With transition-state theory on RPBE with rev-vdW-DF2's prefactor, we obtain for a Ga adatom on bare RuAl(110) (remark: the same calculation in r2SCAN+rVV10 missed its lab check on barriers) a k_hop per path along the easiest direction (T = 25 °C) of 300000 s⁻¹, a k_hop per path along the easiest direction (T = 100 °C) of 9.2e+06 s⁻¹, a k_hop per path along the easiest direction (T = 250 °C) of 4.5e+08 s⁻¹ and a k_hop per path along the easiest direction (T = 400 °C) of 3.9e+09 s⁻¹.
With r2SCAN meta-GGA, we obtain for an O vacancy with added 2 H near the interface of monoclinic HfO2(001) on amorphous SiO2 (5.9 Å into the monoclinic HfO2 from interface 1) (remark: one site in one model; shallow levels aren't counted; the passivant doesn't stay bonded at the defect; its depth differs with its charge) a stable charge q for E_F at the VBM of monoclinic HfO2 of 4 e and a stable charge state at E_F = E_CBM of monoclinic HfO2 of -2 e.
With r2SCAN+rVV10, we obtain for a polar o-phase (Pca21) ZrO2 (101) film with 8 layers of metal ions and vacuum on both sides (polar axis c, with 1 × (3 O replaced by 2 N) on each face per 37 Å² cell, faces named by its polarization as cut) (remark: not checked against measurements; the film left that phase as it relaxed, and what it became depends on the search) an effective co-ordination number of cation layer 4, counting inwards from the face with positive bound polarisation charge of 5.9 and an effective co-ordination number of cation layer 5, counting inwards from the face with positive bound polarisation charge of 5.9.
With r2SCAN meta-GGA, we obtain for substitutional In on the Al site at the Al-core 90° Shockley partial in cubic AlAs (F-43m) (Burgers vector 1/6⟨112⟩, line along ⟨110⟩, glide plane (111), core structure: glide set, with the double-period reconstruction, one defect per 16.1 Å of line) a nearest-neighbor distance of In in bulk, q = 0 of 2.60 Å, a Lowdin charge of In, bulk defect in charge state 0 of 0.29 e and a defect-induced volume change upon relaxation in the bulk, charge 0 of 9.7 Å^3.
With a mean-field microkinetic model on rev-vdW-DF2 (worse than guessing on published processes), we obtain for thermal ALD of MoSi2 on Si-terminated hexagonal MoSi2(10-11) from MoH2Cp2, then SiH4 (doses: 10 Pa for 2 s then 100 Pa for 10 s, with 5 s purges) (remark: this model missed its lab check; growth from the precursor alone may be false; the model has no sink for the precursor's carbon, so any that stays limits growth; saturation is unsure, as dense layers rebuild the surface; no growth of MoSi2, with solid SiC favoured; that may be false, as this functional puts deposition too far uphill) a net Mo GPC at 200 °C of 0.00 atoms/nm², a net Si GPC at 200 °C of 0.00 atoms/nm², a net Mo GPC at 300 °C of 0.00 atoms/nm², a net Si GPC at 300 °C of 0.00 atoms/nm², a net Mo GPC at 400 °C of 0.00 atoms/nm² and a net Si GPC at 400 °C of 0.00 atoms/nm².
With DD-r2SCAN, we obtain for Tc_Ti in antiferrodistortive SrTiO3 (net spin 0 μB at charge +3 and 1 μB at charge +2) (remark: the carrier changes its orbital on the way; depends on the cell's size; may include a distortion of the host itself; from an extrapolated curve; such barriers missed their lab check, and real ones can be far lower) a height of the crossing point above the initial-state minimum in the configuration coordinate diagram, electron capture at q = +3 of 0.75 eV.
With HSE06 on r2SCAN geometries, we obtain for an O atom (bonded to 2 In and 1 Ga; 3.47 Å from the defect) at an O vacancy holding one H (charge +1; as H on metal; the missing O was bonded to 1 In, 1 Ga and 1 Zn; nearest metals Ga at 1.7 Å, In at 2.3 Å, Zn at 2.4 Å, In at 3.3 Å and Zn at 3.3 Å) in amorphous 2:1:2 indium-gallium-zinc oxide (remark: such values missed their lab check; a learned potential made the glass) a nuclear quadrupole coupling constant C_Q of ¹⁷O of 4.92 MHz.
With PBEsol on HSE06 geometries, we obtain for Tc_Sn in cassiterite (SnO2) (charge 0, spin 3/2, about D2h symmetry, nucleus: O with 3 Sn at 2.06 to 2.07 Å, 3.81 Å from the atom with the most spin, mean of 4 alike) a ¹⁷O isotropic hyperfine coupling constant of -2.94 MHz, an electron–nuclear dipolar coupling constant T for ¹⁷O (A∥ = A_iso + 2T) of -0.35 MHz, a ¹⁷O quadrupole coupling constant of 6.52 MHz and a site spin magnetisation (Voronoi-cell integration) of 0.009 electrons.
With CCSD(T)//ωB97X-D3(BJ), we obtain for F atom elimination from C6F6 upon gas-phase electron capture to leave the C6F5⁻ anion (parent molecule: hexafluorobenzene) (remark: not checked against measurements) a thermodynamic energy threshold E_thr at 0 K of 1.99 eV.
With HSE06 on r2SCAN geometries, we obtain for a Ga atom (bonded to 4 O; 3.69 Å from the defect) at an O vacancy holding one H (charge -1; as H on metal; the missing O was bonded to 2 Ga and 1 Zn; nearest metals Ga at 1.9 Å, Zn at 2.1 Å, Ga at 2.6 Å, Zn at 3.0 Å and Zn at 3.1 Å) in amorphous ternary oxide containing gallium and zinc in a mole ratio of 1 to 1 (remark: such values missed their lab check; a learned potential made the glass; metals trap two of the electrons) a C_Q (e²qQ/h) of ⁷¹Ga of -16.3 MHz.
With LC-ωPBE-D3(BJ)/SMD//B3LYP-D4, we obtain for F⁻ attack on an InCl2(H2O)-NHIn(OH)2(H2O) cluster representing InN with In–N bond rupture in aqueous medium (3 further explicit waters, etchant at 1 mol/L, a path on which the metal first binds the new group) (remark: this method missed its lab check; the metal has fewer neighbors than in many solids, so may react far more easily than its film; the metal may hold too few waters; ωB97M-V's barriers on metals are below measured ones; forms with a further bridge, which can be much lower, were left out) an overall free-energy barrier ΔG‡ (25 °C, largest climb from the reactants or any earlier minimum) of 73.7 kJ/mol and a common logarithm of the transition-state theory (TST) rate per bond per second in 1 molar etchant at 25 °C of -0.1.
With transition-state theory on HSE06-D3(BJ)//r2SCAN+rVV10, we obtain for the reaction H2O → OH* + H* (dissociative adsorption) on clean rutile TiO2(110) (1.15 nm² cell) (remark: r2SCAN+rVV10 missed its lab check on barriers; sensitive to the slab's thickness) a log10 of the rate coefficient in s⁻¹ for crossing the barrier out of the adsorbed state at 100 °C of 11.1, a log10 of the rate coefficient in s⁻¹ for crossing the barrier out of the adsorbed state at 200 °C of 11.4, a log10 of the rate coefficient in s⁻¹ for crossing the barrier out of the adsorbed state at 300 °C of 11.6 and a log10 of the rate coefficient in s⁻¹ for crossing the barrier out of the adsorbed state at 400 °C of 11.7.
With B3LYP-D4/C-PCM, we obtain for the second transition state of Si-Si bond rupture in SiH(SiH3)2-SiH3, modelling silicon, by OH⁻(aq) (1 further explicit water, etchant at 1 mol/L, associative path; at this point: Si-Si breaks) a distance between the central Si and the leaving Si of 2.714 Å and a magnitude of the imaginary wavenumber of 112 1/cm.
With ωB97X-D3(BJ), we obtain for the transition state of the gas-phase protolysis TaH3Cp2 + CH3C(O)OH → TaH3(CH3C(O)O)Cp + CpH (singlet path) a magnitude of the imaginary wavenumber of 1476 1/cm and an overall charge on the first reactant's atoms by Hirshfeld (stockholder) partitioning of -0.07 e.
With DD-PBE0, we obtain for H interstitial in amorphous In2O3 (180-atom sample no. 7, Fermi level at the conduction band minimum, against ½H2) (remark: a learned potential made the glass; the activation energy is too high, to judge by measurements) an E_form,min + E_mig (long-range), charge +1 of -0.02 eV.
Calculations on an isolated Co atom on Ru(0001) precovered with 1/4 monolayer of O with transition-state theory on r2SCAN+rVV10 (remark: not checked against measurements; functionals disagree on its spin; the slab's magnetism may be an artefact; the added element's arrangement is assumed) yield a k_hop per path along the easiest direction (T = 25 °C) of 9.8e+09 s⁻¹, a k_hop per path along the easiest direction (T = 100 °C) of 2.9e+10 s⁻¹ and a k_hop per path along the easiest direction (T = 250 °C) of 9.9e+10 s⁻¹.
With LDA + Landauer transport, we obtain for the C54 TiSi2 (131) twin boundary with Mn substituting for Si (2.74 solute atoms per nm², with a the shortest axis and c the longest) (remark: the same calculation in r2SCAN missed its lab check on pure metals' clean boundaries; what a magnetic solute adds depends strongly on the functional; may not be converged) a spin-up RA product of 4.35 fΩ m² and a spin-down areal resistance of 3.95 fΩ m².
With HSE06 on r2SCAN geometries, we obtain for an H atom (neighbours Zn at 1.61 Å (which has 3 O), Zn at 1.66 Å (3 O); nearest O at 2.54 and 2.55 Å) at an O vacancy holding one H (charge 0; as H on metal; the missing O was bonded to 2 In and 2 Zn; nearest metals Zn at 1.8 Å, Zn at 2.1 Å, In at 2.5 Å, In at 2.8 Å and In at 3.1 Å) in amorphous ternary oxide containing indium and zinc in a mole ratio of 2 to 1 (remark: not checked against measurements; a learned potential made the glass; it may ionize in a larger cell; this form is never the stable one in HSE06) an isotropic ¹H HFCC of 30.1 MHz, a ¹H hyperfine coupling tensor principal component (smallest in magnitude) of 27.7 MHz, a second-strongest principal hyperfine coupling to the hydrogen-1 nucleus of 27.9 MHz and a largest-magnitude eigenvalue of the ¹H hyperfine matrix of 34.7 MHz.
Calculations on the reaction Br* + H* → HBr(g) (recombinative desorption) at facing atoms of two dimer rows (Si-Br and Si-H) on Si(001) 2x1 (rest of the surface covered with H) (2.36 nm² cell) with r2SCAN+rVV10 (remark: this method missed its lab check on barriers; no saddle was found) yield an activation energy E_a of 3.28 eV.
Calculations on gaseous V(CF3)Cl3 (name: trichloro(trifluoromethyl)vanadium) with binary-encounter-Bethe (BEB) theory on Hartree-Fock orbitals with an ωB97M-V threshold (remark: not checked against measurements) yield an electron-impact ionisation rate coefficient for Maxwellian electrons at kT = 2 eV of 1.2e-16 m³/s.
With r2SCAN meta-GGA, we obtain for nickel diffusion in the Rh lattice (remark: this method missed its lab check) a migration energy of the substitutional nickel–rhodium vacancy complex of 1.63 eV.
With DFT (PBEsol), we obtain for Mn diffusion along the Σ17 (410)[001] symmetric tilt grain boundary in fcc Cu (remark: the same calculation in r2SCAN missed its lab check) an excess energy of Mn on a substitutional site over the most favorable Mn configuration there of 0.00 eV, an energy of the Mn_Cu–V_Cu pair relative to the most stable Mn state there of 0.43 eV and a Mn interstitial(cy) energy relative to the Mn ground-state configuration there of 0.32 eV.
Calculations on cubic ZnS (F-43m) (in tension along [100], other stresses relaxed) with r2SCAN meta-GGA yield a volume change at 15% tensile strain of 4.5 %, a volume change at 17.5% tensile strain of 5.6 %, a volume change at 20% tensile strain of 6.6 %, a volume change at 22.5% tensile strain of 7.8 %, a volume change at 25% tensile strain of 9.1 % and a volume change at 27.5% tensile strain of 10.5 %.
With HSE06 hybrid DFT, we obtain for the Li_Al-Si_Al complex in w-AlN (charge 0, spin 1/2, about C1 symmetry, nucleus: N with 3 Al at 1.88 to 1.89 Å and 1 Li at 2.36 Å, with the most spin) a nitrogen-14 hyperfine interaction tensor eigenvalue closest to zero of -12.6 MHz, an intermediate-magnitude principal value of the ¹⁴N hyperfine tensor of -12.7 MHz, a principal ¹⁴N hyperfine coupling constant of largest magnitude of 91.8 MHz and a core contribution to A_iso(¹⁴N) of -34.4 MHz.